Simulation summary

RPBE//rev-vdW-DF2 gives Ni(acac)2 adsorbed on Ni/Si-terminated NiSi(111) precovered with 2.6 N(CH3)2 per nm² (1.54 nm² cell, acac: acetylacetonate) (remark: the same calculation in rev-vdW-DF2 missed its lab check on clean surfaces; the layer rearranges into a higher form than its reference, and a lower one may exist; an adsorbed state may be short-lived) an adsorption energy E_ads (negative = bound) of 2.23 eV and an E_ads − E_ads(clean surface), positive if weaker of 2.24 eV. DFT (r2SCAN) predicts that an O atom (bonded to 1 In, 1 Ga and 1 Zn; 3.49 Å from the defect) at an O vacancy with one H 3.6 Å away (charge -1; as H on metal; the missing O was bonded to 3 In; the metals nearest to the vacant site are Ga at 1.7 Å, In at 1.7 Å, In at 2.3 Å, In at 3.1 Å and In at 3.1 Å) in amorphous In-Ga-Zn oxide (In:Ga:Zn = 3:1:1) (remark: such values missed their lab check; a learned potential made the glass; it may ionize in a larger cell; metals trap two of the electrons, and in HSE06 such forms are almost never as stable as charge +1) has a ¹⁷O C_Q of 5.20 MHz and an EFG asymmetry parameter η of 0.52. DFT (r2SCAN) gives the V_Sc-Mg_Sc complex in cubic scandium sesquioxide (space group #206) (most stable configuration of each charge state) (remark: not checked against measurements) a relaxation volume in charge state -1 with the Fermi level at the valence band maximum of 1.7 Å^3 and a relaxation volume ΔV_rel of the -1 charge state, Fermi energy at the conduction band edge of 0.3 Å^3. rev-vdW-DF2 predicts that the reaction IrCl3* → IrCl2* + Cl* on Ir(111) precovered with 7.8 Si per nm² (1.03 nm² cell) (remark: this method missed its lab check on clean surfaces' barriers; the surface itself rearranges; the clean surface's value is doubtful) has a transition-state energy relative to that on the clean surface, both referenced to the gas phase of -0.51 eV. transition-state theory on rev-vdW-DF2//r2SCAN+rVV10 gives the etch step F2(g) → F (on its neighbour Si) + F (on the site's own Si), with the surface's Si-Si and Si-Si (the named bond) parted, and Si-Cl formed (the first reaction of F2 near the Si-Si back bond of (*Si)2SiCl2; once the site has reacted with 1 Cl2) on Si(111) covered by 1 ML Cl (one per top Si atom) (in-plane supercell area: 1.15 nm2) (remark: r2SCAN+rVV10 missed its lab check on barriers; a structure isn't fully relaxed; an adsorbed atom starts beneath the surface; another bond may react more easily; includes the strain of a crowded layer) a common logarithm of the reaction frequency per free site in s⁻¹ at 25 °C, gas supplied at 1 Torr of -1.8, a common logarithm of the reaction frequency per free site in s⁻¹ at 250 °C, gas supplied at 1 Torr of 0.5, a common logarithm of the reaction frequency per free site in s⁻¹ at 600 °C, gas supplied at 1 Torr of 1.9 and a lg(k/s⁻¹) at 25 °C, reactant already adsorbed of 5.6. r2SCAN on r2SCAN+rVV10 geometries gives a C atom (bonded to H and 2 C, and to W of the surface) of intact adsorbed Ru(EtCp)2 on uncovered (110) face of tungsten (adsorption density 0.88 nm⁻²) (remark: partly dissociated, with a bond stretched by over 18%) a ground-state Bader charge of C of -0.20 e. r2SCAN with semicore states predicts that an O atom (bonded to 4 In at 2.09 to 2.35 Å) in amorphous indium gallium zinc oxide with an atomic ratio of In:Ga:Zn = 5:1:6 (quenched, defect-free, sample ID 6) (remark: such values missed their lab check; a learned potential made the glass) has a ¹⁷O C_Q of 3.13 MHz. B3LYP-D4/C-PCM predicts that the first intermediate in the aqueous cleavage of the Si-O bond of Si(OH)F2-OH by water (helped by H3PO4) (3 further explicit waters, etchant at 1 mol/L, associative path; at this point: adduct) has a r(Si–O_leaving) of 1.658 Å. DFT (r2SCAN) predicts that an O atom (bonded to 1 In and 3 Zn; 3.40 Å from the defect) at interstitial H (charge -1; as a hydroxyl; nearest metals Zn at 2.4 Å, Zn at 2.5 Å, Zn at 2.5 Å, Zn at 2.5 Å and In at 3.1 Å) in amorphous ternary oxide containing indium and zinc in a mole ratio of 1 to 2 (remark: not checked against measurements; a learned potential made the glass; it may ionize in a larger cell; metals trap two of the electrons, and in HSE06 such forms are almost never as stable as charge +1; includes a lasting rearrangement of the glass; without the cell's charged background, about 0.2 eV higher per unit of positive charge; with the core hole its sign may differ) has an initial-state O 1s binding energy relative to the average for oxygen in the defect-free film of -0.08 eV and an O 1s binding energy shift in the initial-state approximation, relative to the same atom without the defect of -0.30 eV. ωB97M-V//ωB97X-D3(BJ) gives the gas-phase dissociation Ge(Me-amd)2⁺ → Ge(Me-amd) + Me-amd⁺ (rearranged) (Me-amd: N,N'-dimethylacetamidinato) (remark: not checked against measurements) a fragmentation energy at 0 K of 4.87 eV. DD-r2SCAN predicts that interstitial Ag in zinc-blende GaAs (space group F-43m) (in its lowest form at each charge) has an isotropic elastic dipole in charge state +1 with the Fermi level at the VBM (positive for lattice expansion) of 8.3 eV. DFT (r2SCAN) predicts that the H_i-La_Zr complex in hafnium zirconate (space group #7) (ordered alloy, lowest-energy configuration for each charge state) (remark: not checked against measurements) has a lowest principal elastic dipole moment at charge 0 (positive sign: defect expands the lattice) of 16.6 eV, a P2 (q = 0), elastic dipole tensor eigenvalue with P1 ≤ P2 ≤ P3 (positive for expansion) of 19.5 eV and a largest principal value of the elastic dipole tensor in charge state 0 (positive for lattice expansion) of 21.9 eV. r2SCAN with semicore states predicts that an O atom (bonded to 1 In, 2 Ga and 1 Zn at 1.86 to 2.17 Å) in amorphous indium gallium zinc oxide with an atomic ratio of In:Ga:Zn = 1:1:4 (quenched, defect-free, sample ID 6) (remark: such values missed their lab check; a learned potential made the glass) has a ¹⁷O C_Q of -2.32 MHz. r2SCAN + Landauer transport predicts that Ta at the Σ3 (112)[1-10] symmetric tilt grain boundary in fcc Rh (substituting for Rh, 1.41 solute atoms per nm²) (remark: this method missed its lab check on pure metals' clean boundaries; the solute hardly binds there; the solute's site lies off the boundary plane; may not be converged) has a solute contribution to the specific grain boundary resistance of 0.065 fΩ m², a specific resistance (resistance × area) of 0.433 fΩ m², an electron reflection coefficient R (mean) of 50.0 % and an areal Landauer conductance of 1.156 ×10¹⁵ S/m². transition-state theory on RPBE gives Ni/Co(0001) (single adatom, B step, triangular microfacet) (remark: the same calculation in r2SCAN+rVV10 missed its lab check on barriers; only a scale, as the barrier is under 3 kT) an intralayer hop rate per path on the terrace, 250 °C of 1.7e+11 s⁻¹ and an intralayer hop rate per path on the terrace, 400 °C of 3.1e+11 s⁻¹. PBEsol on HSE06 geometries predicts that the V_P-Sn_In complex in zinc-blende indium monophosphide (space group #216) (charge +1, spin 1/2, about Cs symmetry, nucleus: In with 4 P at 2.55 to 2.57 Å, 7.27 Å from the atom with the most spin, mean of 2 alike) (remark: this charge is never the stable one; the isotropic part lacks core polarization) has a ¹¹⁵In isotropic hyperfine constant of 95.1 MHz and a b(¹¹⁵In) (A∥ = a + 2b) of 4.38 MHz. HSE06 on r2SCAN geometries gives the nearest metal to an H on metal at interstitial H (charge -1) in amorphous indium gallium zinc oxide with an atomic ratio of In:Ga:Zn = 2:1:1 (remark: such values missed their lab check; a learned potential made the glass; some sites include a lasting rearrangement of the glass; most sites probably have a lower form) a maximum magnitude of C_Q(⁷¹Ga) over 8 such Ga sites of 29.5 MHz and a std. dev. (1σ) of abs(C_Q) for ⁷¹Ga over 8 sites where the atom is Ga of 9.7 MHz. hybrid DFT (HSE06) predicts that the H_i-S_O complex in β-gallium sesquioxide (space group #12) (3-coordinate O site, mean O–Ga bond length 1.91 Å, spin-only moments 1 μB (charge +2) and 0 μB (charge +1)) (remark: one charge is never the lowest (negative U); the pair isn't bound at some charges) has a (2+/+) thermodynamic transition level above the valence band edge of 0.75 eV and a (2+/+) thermodynamic transition level below the conduction band edge of 3.46 eV. RPBE//r2SCAN+rVV10 gives the reaction HF(g) → HF(surface, split or whole) on MgO(111) surface after fluorination (13.1 F in bridging sites per nm²) and adsorption of 6.6 HF per nm² (in-plane supercell area: 0.92 nm2) (remark: not checked against measurements; a rebuilt layer, which a real surface needn't reach) a coverage-averaged reaction energy, 0 → this coverage of -1.04 eV and an interval-averaged reaction energy (coverage from 4.4/nm² to the current coverage) of -1.14 eV. PBEsol on HSE06 geometries predicts that Bi_Sn in cassiterite (tin(IV) oxide) (charge 0, spin 1/2, about D2h symmetry, nucleus: O with 2 Sn at 2.04 Å and 1 Bi at 2.16 Å, 2.16 Å from the atom with the most spin, mean of 2 alike) has a ¹⁷O hyperfine coupling (Axx + Ayy + Azz)/3 of -69.1 MHz, an anisotropic part b of the ¹⁷O hyperfine interaction (A∥ = a_iso + 2b) of -11.3 MHz, a ¹⁷O NQCC of 6.55 MHz and a Voronoi atomic spin population ρ of 0.076 electrons. DFT (PBEsol) predicts that Cl diffusion along the coherent interface of Ir(111) with Ru(0001) (1:1 coincidence cell, rotation angle 0°, Ru strained by 0.5% and 0.5%) (remark: the same calculation in r2SCAN missed its lab check; an idealized interface; the defect probably lies lower away from the interface) has a chlorine interstitial or interstitialcy migration barrier in the [-101] direction of 1.07 eV and a chlorine interstitial or interstitialcy migration barrier in the [1-21] direction of 1.07 eV. ωB97M-V/SMD//B3LYP-D4 predicts that the wet-chemical oxidation of the silicon–germanium bond in SiF3–Ge(GeH3)3 (SiGe cluster model) by aqueous peracetic acid (with 3 extra water molecules treated explicitly, 1 mol L⁻¹ etchant, oxidation via a multistep mechanism) (remark: this method missed its lab check) has a Gibbs energy ΔG of the post-reactive complex relative to the reactants at infinite separation (25 °C) of -442.5 kJ mol⁻¹. HSE06 ΔSCF on r2SCAN geometries predicts that an O atom (neighbours Ga at 1.86 Å (which has 4 O), Ga at 1.87 Å (5 O), In at 2.05 Å (5 O); 3.35 Å from the defect) at an O vacancy (charge 0; the missing O was bonded to 1 In and 2 Ga; nearest metals Ga at 1.3 Å, Ga at 1.4 Å, In at 2.6 Å, Ga at 3.3 Å and In at 3.7 Å) in amorphous ternary oxide containing indium and gallium in a mole ratio of 1 to 5 (remark: not checked against measurements; a learned potential made the glass) has an oxygen 1s core-level binding energy minus its mean value in the film without defects of 0.20 eV. DD-RSH-CAM gives Hf_Pb in lead(II) zirconate (space group #55) (4-fold oxygen-coordinated 4g site, mean bond distance 2.50 Å) a minimum Hf–O interatomic distance in charge state +2 of 2.06 Å, a displacement of Hf from the lattice site in charge state +2 of 0.49 Å, a minimum Hf–O interatomic distance in charge state -1 of 2.00 Å and a displacement of Hf from the lattice site in charge state -1 of 0.40 Å.